Q: What does HSE06 on r2SCAN geometries give for a Zn atom (bonded to 5 O at 1.96 to 2.48 Å) in amorphous Ga-Zn oxide (Ga:Zn = 5:1) (defect-free, quenched sample 6) (remark: such values missed their lab check; a learned potential made the glass)?
A: The quadrupole coupling C_Q of ⁶⁷Zn is 19.1 MHz.

Q: What does r²SCAN give for a Zn atom (bonded to 4 O; 2.87 Å from the defect) at interstitial H (charge -1; as H on metal; nearest metals Zn at 1.5 Å, Zn at 1.8 Å, Zn at 1.9 Å, Zn at 2.9 Å and Zn at 3.4 Å) in amorphous InGaZnO_x (In/Ga/Zn molar ratio 2/1/3) (remark: such values missed their lab check; a learned potential made the glass; usually not the lowest form at this charge; includes a lasting rearrangement of the glass; the sign means little, as η is near 1)?
A: The quadrupole coupling C_Q of ⁶⁷Zn is -14.5 MHz and the field-gradient asymmetry η is 0.98.

Task: estimate the HSE06 on r2SCAN geometries result for a Zn atom (bonded to 4 O at 1.98 to 2.03 Å) in non-crystalline In-Zn oxide of metal composition In:Zn = 1:1 (defect-free, quenched sample 5) (remark: such values missed their lab check; a learned potential made the glass).
Answer: quadrupole coupling C_Q of ⁶⁷Zn 19.2 MHz

Q: What does r²SCAN give for a Zn atom (bonded to 5 O at 1.98 to 2.18 Å) in non-crystalline Ga-Zn oxide of metal composition Ga:Zn = 1:1 (defect-free, quenched sample 6) (remark: such values missed their lab check; a learned potential made the glass; the sign means little, as η is near 1)?
A: The quadrupole coupling C_Q of ⁶⁷Zn is -19.8 MHz and the field-gradient asymmetry η is 0.90.

Q: What does r²SCAN give for a Zn atom (bonded to 4 O; to 5 O without the defect; 2.15 Å from the defect) at an O vacancy holding one H (charge +1; as H on metal; the missing O was bonded to 2 Ga and 1 Zn; nearest metals Ga at 1.7 Å, Zn at 2.2 Å, Ga at 2.2 Å, Zn at 2.8 Å and Ga at 3.2 Å) in amorphous InGaZnO_x (In/Ga/Zn molar ratio 2/3/1) (remark: such values missed their lab check; a learned potential made the glass; includes a lasting rearrangement of the glass)?
A: The quadrupole coupling C_Q of ⁶⁷Zn is 9.1 MHz and the field-gradient asymmetry η is 0.40.

Task: estimate the HSE06 on r2SCAN geometries result for a Zn atom (neighbours O at 1.95, 2.05, 2.12 and 2.42 Å; H at 1.74 Å; nearest metal Ga at 2.96 Å; 1.74 Å from the defect) at an O vacancy with one H 2.3 Å away (charge -1; as H on metal; the missing O was bonded to 2 Ga and 1 Zn; the metals nearest to the vacant site are Ga at 1.6 Å, Ga at 1.8 Å, Zn at 2.5 Å, Zn at 2.9 Å and Zn at 3.3 Å) in non-crystalline Ga-Zn oxide of metal composition Ga:Zn = 1:5 (remark: such values missed their lab check; a learned potential made the glass; metals trap two of the electrons, and in HSE06 such forms are almost never as stable as charge +1).
Answer: quadrupole coupling C_Q of ⁶⁷Zn 39.5 MHz and field-gradient asymmetry η 0.32

Task: estimate the HSE06 on r2SCAN geometries result for a Zn atom (neighbours O at 1.93, 1.99 and 1.99 Å; H at 1.66 Å; nearest metal Zn at 2.82 Å; 1.66 Å from the defect) at an O vacancy holding one H (charge -1; as H on metal; the missing O was bonded to 1 In and 3 Zn; nearest metals In at 1.5 Å, Zn at 1.8 Å, Zn at 1.9 Å, Zn at 2.2 Å and In at 3.3 Å) in non-crystalline In-Zn oxide of metal composition In:Zn = 1:3 (remark: such values missed their lab check; a learned potential made the glass; it may ionize in a larger cell; metals trap two of the electrons, and in HSE06 such forms are almost never as stable as charge +1; the sign means little, as η is near 1).
Answer: quadrupole coupling C_Q of ⁶⁷Zn -19.9 MHz and field-gradient asymmetry η 0.89

Q: What does HSE06 on r2SCAN geometries give for a Zn atom (bonded to 4 O; 3.50 Å from the defect) at interstitial H (charge -1; as a hydroxyl; nearest metals Ga at 2.4 Å, Ga at 2.5 Å, Zn at 2.8 Å, Ga at 2.8 Å and Zn at 3.3 Å) in non-crystalline Ga-Zn oxide of metal composition Ga:Zn = 1:2 (remark: such values missed their lab check; a learned potential made the glass; it may ionize in a larger cell; metals trap two of the electrons, and in HSE06 such forms are almost never as stable as charge +1; includes a lasting rearrangement of the glass)?
A: The quadrupole coupling C_Q of ⁶⁷Zn is 38.1 MHz.

Task: estimate the HSE06 on r2SCAN geometries result for a Zn atom (bonded to 5 O; 3.55 Å from the defect) at an O vacancy holding one H (charge +1; as H on metal; the missing O was bonded to 2 In and 2 Zn; nearest metals Zn at 1.9 Å, In at 2.1 Å, In at 2.2 Å, Zn at 2.7 Å and Zn at 3.4 Å) in amorphous In-Zn oxide (In:Zn = 1:2) (remark: such values missed their lab check; a learned potential made the glass; includes a lasting rearrangement of the glass).
Answer: quadrupole coupling C_Q of ⁶⁷Zn 27.6 MHz

Q: What does r²SCAN give for a Zn atom (bonded to 5 O at 1.92 to 2.33 Å) in non-crystalline Ga-Zn oxide of metal composition Ga:Zn = 2:1 (defect-free, quenched sample 7) (remark: such values missed their lab check; a learned potential made the glass)?
A: The quadrupole coupling C_Q of ⁶⁷Zn is 26.7 MHz and the field-gradient asymmetry η is 0.73.

Task: estimate the r²SCAN result for a Zn atom (bonded to 4 O at 1.91 to 2.18 Å) in non-crystalline In-Zn oxide of metal composition In:Zn = 2:1 (defect-free, quenched sample 5) (remark: such values missed their lab check; a learned potential made the glass).
Answer: quadrupole coupling C_Q of ⁶⁷Zn 28.0 MHz and field-gradient asymmetry η 0.19

Task: estimate the LAK on r2SCAN geometries result for a Zn atom (bonded to 4 O; 2.74 Å from the defect) at interstitial H (charge +1; as a hydroxyl; nearest metals Ga at 2.3 Å, Zn at 2.3 Å, Zn at 2.7 Å, Ga at 2.8 Å and In at 3.0 Å) in underdense amorphous InGaZnO₄ of density 5.53 g/cm³ (remark: such values missed their lab check; a learned potential made the glass; the sign means little, as η is near 1).
Answer: quadrupole coupling C_Q of ⁶⁷Zn -13.6 MHz

Task: estimate the r²SCAN result for a Zn atom (bonded to 4 O; 3.45 Å from the defect) at interstitial H (charge -1; as H on metal; nearest metals Zn at 1.6 Å, In at 1.9 Å, Ga at 3.4 Å, Zn at 3.5 Å and Zn at 3.5 Å) in amorphous In-Ga-Zn oxide (In:Ga:Zn = 2:1:2) (remark: such values missed their lab check; a learned potential made the glass; usually not the lowest form at this charge).
Answer: quadrupole coupling C_Q of ⁶⁷Zn 23.5 MHz and field-gradient asymmetry η 0.86

Q: What does LAK on r2SCAN geometries give for a Zn atom (bonded to 4 O; 2.39 Å from the defect) (the lower in coupling of 2 such) at interstitial H (charge -1; as a hydroxyl; nearest metals Zn at 2.4 Å, Zn at 2.4 Å, Zn at 2.5 Å, In at 2.5 Å and In at 3.1 Å) in non-crystalline In-Zn oxide of metal composition In:Zn = 5:1 (remark: such values missed their lab check; a learned potential made the glass; metals trap two of the electrons, and in HSE06 such forms are almost never as stable as charge +1; includes a lasting rearrangement of the glass)?
A: The quadrupole coupling C_Q of ⁶⁷Zn is -18.4 MHz.

Task: estimate the LAK on r2SCAN geometries result for a Zn atom (bonded to 3 O and 1 H; to 4 O without the defect; 1.82 Å from the defect) at an O vacancy holding two H (charge +2; as one H on metal and a hydroxyl; the missing O was bonded to 2 In, 1 Ga and 1 Zn; nearest metals Zn at 1.8 Å, Ga at 1.9 Å, In at 2.8 Å, In at 2.8 Å and In at 3.2 Å) in amorphous In-Ga-Zn oxide (In:Ga:Zn = 3:2:1) (remark: such values missed their lab check; a learned potential made the glass).
Answer: quadrupole coupling C_Q of ⁶⁷Zn 22.9 MHz

Task: estimate the HSE06 on r2SCAN geometries result for a Zn atom (neighbours O at 1.90, 1.90 and 1.94 Å; H at 1.84 Å; nearest metal Ga at 2.92 Å; 1.84 Å from the defect) at an O vacancy holding two H (charge +2; as one H on metal and a hydroxyl; the missing O was bonded to 1 In and 2 Zn; nearest metals Zn at 1.9 Å, Zn at 2.0 Å, In at 2.1 Å, In at 3.3 Å and Ga at 3.4 Å) in amorphous In-Ga-Zn oxide (In:Ga:Zn = 3:1:2) (remark: such values missed their lab check; a learned potential made the glass; the sign means little, as η is near 1).
Answer: quadrupole coupling C_Q of ⁶⁷Zn 23.3 MHz and field-gradient asymmetry η 0.98

Task: estimate the r²SCAN result for a Zn atom (bonded to 4 O at 1.92 to 2.08 Å) in amorphous InGaZnO_x (In/Ga/Zn molar ratio 1/3/6) (defect-free, quenched sample 6) (remark: such values missed their lab check; a learned potential made the glass).
Answer: quadrupole coupling C_Q of ⁶⁷Zn -24.0 MHz and field-gradient asymmetry η 0.38

Task: estimate the r²SCAN result for a Zn atom (bonded to 5 O; 3.60 Å from the defect) at an O vacancy with one H 3.9 Å away (charge -1; as H on metal; the missing O was bonded to 2 Ga and 1 Zn; the metals nearest to the vacant site are Zn at 1.2 Å, Ga at 1.8 Å, Ga at 2.2 Å, Zn at 3.1 Å and Zn at 3.6 Å) in amorphous InGaZnO_x (In/Ga/Zn molar ratio 1/3/2) (remark: such values missed their lab check; a learned potential made the glass; metals trap two of the electrons, and in HSE06 such forms are almost never as stable as charge +1; includes a lasting rearrangement of the glass; the sign means little, as η is near 1).
Answer: quadrupole coupling C_Q of ⁶⁷Zn -13.7 MHz and field-gradient asymmetry η 0.98

Task: estimate the r²SCAN result for a Zn atom (bonded to 4 O at 1.88 to 2.07 Å) in amorphous InGaZnO_x (In/Ga/Zn molar ratio 1/1/2) (defect-free, quenched sample 7) (remark: such values missed their lab check; a learned potential made the glass).
Answer: quadrupole coupling C_Q of ⁶⁷Zn 21.5 MHz and field-gradient asymmetry η 0.79

Task: estimate the HSE06 on r2SCAN geometries result for a Zn atom (bonded to 4 O; 3.86 Å from the defect) at an O vacancy holding one H (charge +1; as H on metal; the missing O was bonded to 4 Zn; nearest metals Zn at 1.9 Å, Zn at 1.9 Å, Zn at 2.1 Å, Zn at 2.6 Å and Zn at 3.2 Å) in non-crystalline In-Zn oxide of metal composition In:Zn = 1:5 (remark: such values missed their lab check; a learned potential made the glass).
Answer: quadrupole coupling C_Q of ⁶⁷Zn -25.6 MHz

Q: What does LAK on r2SCAN geometries give for a Zn atom (bonded to 4 O; 4.00 Å from the defect) at interstitial H (charge +1; as a hydroxyl; nearest metals In at 2.6 Å, In at 2.7 Å, In at 2.8 Å, In at 2.9 Å and Ga at 3.1 Å) in amorphous InGaZnO_x (In/Ga/Zn molar ratio 4/2/3) (remark: such values missed their lab check; a learned potential made the glass)?
A: The quadrupole coupling C_Q of ⁶⁷Zn is 32.6 MHz.

Task: estimate the HSE06 on r2SCAN geometries result for a Zn atom (neighbours O at 1.88, 1.89, 2.06 and 2.49 Å; nearest metal Ga at 2.92 Å; 2.95 Å from the defect) at interstitial H (charge +1; as a hydroxyl; nearest metals Ga at 2.3 Å, Ga at 2.6 Å, In at 2.7 Å, Zn at 3.0 Å and Ga at 3.2 Å) in amorphous InGaZnO_x (In/Ga/Zn molar ratio 1/4/1) (remark: such values missed their lab check; a learned potential made the glass; the sign means little, as η is near 1).
Answer: quadrupole coupling C_Q of ⁶⁷Zn -44.6 MHz and field-gradient asymmetry η 1

Q: What does HSE06 on r2SCAN geometries give for a Zn atom (bonded to 5 O; to 4 O without the defect; 3.63 Å from the defect) at an O vacancy with one H 2.5 Å away (charge -1; as H on metal; the missing O was bonded to 2 In and 2 Zn; the metals nearest to the vacant site are In at 1.6 Å, In at 1.9 Å, In at 2.5 Å, Zn at 2.5 Å and Zn at 2.8 Å) in amorphous InGaZnO_x (In/Ga/Zn molar ratio 5/1/6) (remark: such values missed their lab check; a learned potential made the glass; it may ionize in a larger cell; metals trap two of the electrons, and in HSE06 such forms are almost never as stable as charge +1; includes a lasting rearrangement of the glass; the sign means little, as η is near 1)?
A: The quadrupole coupling C_Q of ⁶⁷Zn is -13.5 MHz.

Q: What does HSE06 on r2SCAN geometries give for a Zn atom (bonded to 4 O; 3.80 Å from the defect) at an O vacancy with one H 3.5 Å away (charge -1; as H on metal; the missing O was bonded to 1 In and 2 Ga; the metals nearest to the vacant site are In at 1.5 Å, Ga at 1.7 Å, In at 2.6 Å, Ga at 2.9 Å and Ga at 3.2 Å) in amorphous InGaZnO_x (In/Ga/Zn molar ratio 1/2/1) (remark: such values missed their lab check; a learned potential made the glass; metals trap two of the electrons, and in HSE06 such forms are almost never as stable as charge +1)?
A: The quadrupole coupling C_Q of ⁶⁷Zn is -13.5 MHz.

Q: What does HSE06 on r2SCAN geometries give for a Zn atom (bonded to 3 O; to 4 O without the defect; 2.43 Å from the defect) at interstitial H (charge -1; as a hydroxyl; nearest metals Zn at 2.4 Å, In at 2.5 Å, Zn at 2.7 Å, In at 2.8 Å and In at 3.0 Å) in amorphous InGaZnO_x (In/Ga/Zn molar ratio 4/1/1) (remark: such values missed their lab check; a learned potential made the glass; it may ionize in a larger cell; metals trap two of the electrons, and in HSE06 such forms are almost never as stable as charge +1)?
A: The quadrupole coupling C_Q of ⁶⁷Zn is 18.9 MHz.

Task: estimate the HSE06 on r2SCAN geometries result for a Zn atom (neighbours O at 1.93, 2.02 and 2.06 Å; H at 1.63 Å; nearest metal Zn at 3.20 Å; 1.63 Å from the defect) at an O vacancy holding one H (charge -1; as H on metal; the missing O was bonded to 2 In and 2 Zn; nearest metals Zn at 1.7 Å, In at 1.9 Å, Zn at 2.2 Å, In at 2.4 Å and Zn at 3.3 Å) in amorphous In-Ga-Zn oxide (In:Ga:Zn = 3:1:1) (remark: such values missed their lab check; a learned potential made the glass; it may ionize in a larger cell; metals trap two of the electrons, and in HSE06 such forms are almost never as stable as charge +1).
Answer: quadrupole coupling C_Q of ⁶⁷Zn -20.6 MHz and field-gradient asymmetry η 0.34